First-principles data

crystal & symmetry & system & functional & result \\
\hline
tetragonal SnSrO3 & - & -1.2% uniaxial strain along [110] & rigid-ion Morse (force field) & E(ε) − E(0) 1.401 meV per atom; axial stress under uniaxial loading (tensile positive) -2.828 GPa \\
Bi4CsTe6 & C2/m & +1% biaxial strain in the (100) plane & PET-OMAD-S (machine-learned potential) & E(ε) − E(0) 1.179 meV per atom; average in-plane normal stress (+ tensile, − compressive) 0.517 GPa \\
MnB4 & Pnnm & +2.25% uniaxial strain along [100] & PET-OMat-S (machine-learned potential) & E(ε) − E(0) 4.819 meV per atom; axial stress under uniaxial loading (tensile positive) 9.615 GPa \\
VNbO5 & P4/nmm & +0.75% uniaxial strain along [100] & PET-OMAD-S+D3(BJ) (machine-learned potential) & E(ε) − E(0) 0.278 meV per atom; axial stress under uniaxial loading (tensile positive) 0.933 GPa \\
RhNiCo2W2 & C2 & +1.6% biaxial strain in the (001) plane, other dimensions held & PET-OMAD-S (machine-learned potential) & E(ε) − E(0) 12.43 meV per atom; average in-plane normal stress (+ tensile, − compressive) 9.569 GPa \\
GaFe2Ti & Fm-3m & +1.5% biaxial strain in the (001) plane & MACE-MPA-0 (machine-learned potential) & E(ε) − E(0) 4.240 meV per atom; average in-plane normal stress (+ tensile, − compressive) 3.601 GPa \\
Ta2TiSiC4 & P3m1 & -2% biaxial strain in the (10-10) plane & MACE-MPA-0 (machine-learned potential) & E(ε) − E(0) 8.178 meV per atom; average in-plane normal stress (+ tensile, − compressive) -5.120 GPa \\
WTeO6 & P6/mmm & +2.4% biaxial strain in the (11-20) plane, other dimensions held & r2SCAN & E(ε) − E(0) 23.62 meV per atom; average in-plane normal stress (+ tensile, − compressive) 10.59 GPa \\
Al9Ag2Cu4 & C2/m & +1.5% uniaxial strain along [010] & EAM (force field) & E(ε) − E(0) 1.086 meV per atom; axial stress under uniaxial loading (tensile positive) 1.440 GPa \\
layered perovskite Ti2Ca3O7 & - & -0.75% biaxial strain in the (001) plane & r2SCAN & E(ε) − E(0) 1.385 meV per atom; average in-plane normal stress (+ tensile, − compressive) -2.168 GPa \\
Fe4Mn & C2/m & +3.6% biaxial strain in the (001) plane, other dimensions held & MEAM (force field) & E(ε) − E(0) 33.08 meV per atom; average in-plane normal stress (+ tensile, − compressive) 11.35 GPa \\
V3Se & I-42m & +4.5% uniaxial strain along [001] & PET-MAD-S 1.6 (machine-learned potential) & E(ε) − E(0) 15.95 meV per atom; axial stress under uniaxial loading (tensile positive) 7.914 GPa \\
SnPb4Se3Te2 & I4mm & -1% biaxial strain in the (001) plane & GFN1-xTB (tight binding) & E(ε) − E(0) 5.094 meV per atom; average in-plane normal stress (+ tensile, − compressive) -3.094 GPa \\
SnO & Pmn21 & +2.25% shear strain between [100] and [001] & PET-MAD-S 1.6+D3(BJ) (machine-learned potential) & E(ε) − E(0) 0.885 meV per atom; tangential stress 0.628 GPa \\
Cu4Pd5 & I4/mmm & +2% biaxial strain in the (100) plane, other dimensions held & PET-MAD-S 1.6 (machine-learned potential) & E(ε) − E(0) 10.89 meV per atom; average in-plane normal stress (+ tensile, − compressive) 6.111 GPa \\
Cu4KRbCl4I2 & Pm & +3% biaxial strain in the (100) plane & r2SCAN & E(ε) − E(0) 2.303 meV per atom; average in-plane normal stress (+ tensile, − compressive) 0.464 GPa \\
Ba3Ge4 & Cmmm & -1.5% biaxial strain in the (001) plane & PET-MAD-S 1.6 (machine-learned potential) & E(ε) − E(0) 2.842 meV per atom; average in-plane normal stress (+ tensile, − compressive) -0.980 GPa \\
CuAl2-type FeGe2 & - & +3% uniaxial strain along [100], other dimensions held & MACE-MPA-0 (machine-learned potential) & E(ε) − E(0) 7.355 meV per atom; axial stress under uniaxial loading (tensile positive) 5.267 GPa \\
SiF4 & C2/c & +1% biaxial strain in the (001) plane & rVV10 & E(ε) − E(0) 0.182 meV per atom; average in-plane normal stress (+ tensile, − compressive) 0.213 GPa \\
Ni2Pt5 & I4/mmm & +1% uniaxial strain along [110] & MACE-MPA-0 (machine-learned potential) & E(ε) − E(0) 0.630 meV per atom; axial stress under uniaxial loading (tensile positive) 1.411 GPa \\
Mn3Fe3PtCo & P4mm & +0.75% biaxial strain in the (001) plane & SevenNet-l3i5 (machine-learned potential) & E(ε) − E(0) 0.781 meV per atom; average in-plane normal stress (+ tensile, − compressive) 1.355 GPa \\
PbGaZn4Ag2Ba2 & C2 & -2.4% uniaxial strain along [010], other dimensions held & PET-OMAD-S (machine-learned potential) & E(ε) − E(0) 2.989 meV per atom; axial stress under uniaxial loading (tensile positive) -1.773 GPa \\
K3SbO4 & P-43n & -4.5% biaxial strain in the (001) plane & PET-OMat-S (machine-learned potential) & E(ε) − E(0) 20.51 meV per atom; average in-plane normal stress (+ tensile, − compressive) -3.709 GPa \\
In2ZnGeO6 & R3 & -2.4% uniaxial strain along [0001], other dimensions held & r2SCAN & E(ε) − E(0) 4.887 meV per atom; axial stress under uniaxial loading (tensile positive) -5.367 GPa \\